Calculated properties

formula & functional & remark & thermodynamic threshold energy at 0 K [eV] \\
\hline
the gas-phase dissociative electron attachment e⁻ + ZnMe(NMe2) → Zn(NMe2) + CH3⁻ & CCSD(T)//ωB97X-D3(BJ) & not checked against measurements & 3.28 \\